Calculated properties

We ran DFT (r2SCAN) on Ta impurity at the bcc-Mo Σ13(510)[001] STGB (0.76 nm² per solute atom) (remark: only its sign was checked against measurements) and found that its solute-induced change in the work of separation per solute atom in the Rice-Wang model, lowest-energy site on either fracture surface (negative = embrittling) is 0.40 eV and its change in work of separation per unit area (solute at its most stable site on either fracture surface) is 0.08 J m⁻². We ran DFT (PBEsol) on grain-boundary C in fcc Cu (Σ9 asymmetric tilt, planes (111)/(-1-15), axis [1-10]) (1.00 nm² per solute atom) (remark: only its sign in r2SCAN was checked against measurements) and found that its solute-induced change in the work of separation per solute atom in the Rice-Wang model, lowest-energy site on either fracture surface (negative = embrittling) is -0.32 eV.